According to PBEsol, the band of the antisymmetric C-H stretch of CH3 bonded to N (the higher in wavenumber of 2 such; 5 modes per cell) at the reacting site before the step O-Mo(NMe2)3* → O-MoH(NMe2)2* + MeN=CH2 (earlier: Mo(NMe2)4 binds at O-H and loses NMe2 as HNMe2) on Q³ α-cristobalite SiO2(101) surface (4.9 SiOH nm⁻²) (cell covering 1.6 square nanometres) (remark: not checked against measurements) has an I_IR per cell (E ⊥ surface) of 1.6 km/mol. According to rev-vdW-DF2, the band of the antisymmetric deformation of CH3 bonded to Mo and Si (mixed with the umbrella of CH3 bonded to Mo and Si; the lower in wavenumber of 2 such; one mode per cell) at the reacting site after the step SiHMe3 → SiMe3* + H* on pristine Mo(110) (cell covering 1.1 square nanometres) (remark: not checked against measurements; the product may have lower forms) has an I_IR per cell (E ⊥ surface) of 0.0 km/mol. At the rev-vdW-DF2 level, the band of the C-H stretch of CH3 bonded to N (the 3rd highest in wavenumber of 3 such; one mode per cell) at the reacting site after the step O-H* + Hf(NMe2)4 → O-Hf(NMe2)3* + HNMe2 on OH/H-terminated AlN(10-10) (one OH on each surface Al, one H on each surface N) (cell covering 0.9 square nanometres) (remark: not checked against measurements; the product may have lower forms) shows an I_IR per cell (E ⊥ surface) of 6.5 km/mol. According to PBEsol, the band of the twist of NH2 bonded to Hf and Si (one mode per cell) at the reacting site after the step N-H* + Hf(NEtMe)4 → N-Hf(NEtMe)3* + HNEtMe on β-Si3N4(0001) with 6.0 NH2 and 6.0 NH per nm² (1.5 nm² cell) (remark: not checked against measurements; the product may have lower forms) has an I_IR per cell (E ⊥ surface) of 1.6 km/mol. According to rev-vdW-DF2, the band of the antisymmetric Si-H stretch of SiH3 bonded to Si (one mode per cell) at the reacting site after the step Si2H6(g) → Si2H5* + H* (at two neighbouring top atoms (bare Si and bare Si)) on otherwise H-terminated Si(111) (cell covering 1.2 square nanometres) (remark: not checked against measurements; the product may have lower forms) has an I_IR per cell (E ⊥ surface) of 1.3 km/mol. At the rev-vdW-DF2 level, the band of the symmetric C-H stretch of CH2 bonded to C and Zn (mixed with the C-H stretch of CH3 bonded to C; one mode per cell) at the reacting site after the step ZnEt2 → ZnEt* + Et* on Ru(0001) surface with a (2×2) overlayer of O in hcp hollows at 0.25 ML coverage (cell covering 1.0 square nanometres) (remark: not checked against measurements; the product may have lower forms) shows an I_IR per cell (E ⊥ surface) of 4.3 km/mol. According to PBEsol, the band of the symmetric C-H stretch of CH3 bonded to N (6 modes per cell) at the reacting site after the step O-H* + Hf(NMe2)4 → O-Hf(NMe2)3* + HNMe2 on Si0.5Ge0.5(100) surface with OH on the dimer Si and H on the dimer Ge, in a zigzag pattern along each row (cell covering 1.2 square nanometres) (remark: not checked against measurements; one random arrangement of the alloy; the product may have lower forms; rough, from few k-points) has a total in-plane IR intensity per cell (both components added) of 870 km/mol. At the r²SCAN+rVV10 level, the band of the bend of CH bonded to two C and two Ta (mixed with the C-C stretch of CH bonded to two C and two Ta; the 7th highest in wavenumber of 9 such; one mode per cell) at the reacting site after the step RuCp2 → Ru(C5H5)* + C5H5* on bare Ta(110) (1.2 nm² cell) (remark: not checked against measurements; the product may have lower forms) shows an I_IR per cell (E ⊥ surface) of 0.4 km/mol.